Simulation summary

BaAgBi [P6_3/mmc], pressurized to 1.5 GPa; PET-OMat-S (machine-learned potential) (remark: without LO-TO splitting); highest zone-center phonon frequency: 123 cm⁻¹